{"compound": "trigonal MoWS2Se2", "space_group": "P3m1", "system": "at 2 GPa", "method": "PBE+D3(BJ)", "lattice parameter a [Å]": 3.193, "c lattice constant [Å]": 24.34, "mass density [g/cc]": 7.754, "⟨d_NN⟩ [Å]": 2.451, "shortest W–neighbor distance in the first coordination shell [Å]": 2.405, "maximum distance from W to its first-shell neighbors [Å]": 2.525}
{"compound": "t-zirconia", "system": "+3% biaxial strain in the (001) plane", "method": "GGA-PBE", "lattice parameter a [Å]": 3.731, "c lattice constant [Å]": 5.226, "mass density [g/cc]": 5.624, "⟨d_NN⟩ [Å]": 2.108, "shortest Zr–neighbor distance in the first coordination shell [Å]": 2.108, "maximum distance from Zr to its first-shell neighbors [Å]": 2.108, "lab value": "unstrained ZrO2 (tetragonal, P42/nmc): a = 5.11 Å (face-centred fluorite-type cell), density 6.1 g/cm³ (high-temperature form)"}